Computed values

## MgNiB (space group #180)
PBE results
largest single-site spin moment (m_max): 0.000 μ_B

## LaFe₃B₄O₁₂ (space group #5)
r²SCAN results
largest single-site spin moment (m_max): 4.200 μ_B

## MnMgSSe, two-dimensional crystal
r²SCAN results
remark: not the ground state
largest single-site spin moment (m_max): 4.239 μ_B

## Cd₂MnZnTe₄ (space group #8), under uniaxial strain of +3% in the [100] direction, other dimensions fixed
PBE results
largest single-site spin moment (m_max): 4.805 μ_B
E_strained − E_unstrained: 5.901 meV atom⁻¹
uniaxial tensile stress (negative in compression): 1.799 GPa